First-principles data

Task: estimate the rev-vdW-DF2//r²SCAN+rVV10 result for the reaction N-Ti(NMe2)3* + NH3 → N-Ti(NH2)(NMe2)2* + HNMe2 (co-reactant's ligand exchange; following N-H* + Ti(NMe2)4 → N-Ti(NMe2)3* + HNMe2; the grafted Ti is bonded to one NH of the surface) on NH2/NH-terminated β-Si3N4(0001) (6.0 NH2 nm⁻², 6.0 NH nm⁻²) (cell cross-section 1.50 nm² parallel to the surface) (remark: r2SCAN+rVV10 missed its lab check on barriers; includes a rearrangement after desorption).
Answer: ΔE‡_overall, largest rise from any state to a subsequent one, desorption step included 0.79 eV

Q: What does DD-r²SCAN give for the Cl-O pair (Cl_O–O_i) in monoclinic zirconium(IV) oxide (ground-state structure at each charge state q) (remark: not checked against measurements)?
A: The charge-state -2 relaxation volume, Fermi level pinned to the valence band edge is 12.1 Å^3 and the defect relaxation volume in charge state -2 at EF = E_CBM is 11.5 Å^3.

Task: estimate the LAK on r²SCAN geometries result for an H atom (of a hydroxyl; nearest O at 1.002 and 1.62 Å; its O has Zn at 2.01 Å (which has 4 O), Zn at 2.02 Å (5 O), In at 2.17 Å (6 O)) at an O vacancy holding two H (charge +2; as one H on metal and a hydroxyl; the missing O was bonded to 1 In, 1 Ga and 1 Zn; nearest metals Ga at 1.8 Å, In at 2.4 Å, Zn at 2.5 Å, Zn at 3.0 Å and Ga at 3.6 Å) in a-InGaZnO4 (remark: such values missed their lab check, which had only other elements; a learned potential made the glass).
Answer: ²H quadrupole coupling constant C_Q 0.184 MHz and EFG asymmetry parameter η 0.02

Q: What does r2SCAN give for the B-Pt pair (B_Si–Pt_Si) in elemental silicon (charge -1, Cs symmetry, local vibrational mode: the 2nd highest of 3) (remark: less sure, as it changed much in a smaller cell)?
A: The isotopic shift Δν in the harmonic approximation (¹⁰B relative to ¹¹B at the B atom of the defect) is 16.3 cm⁻¹.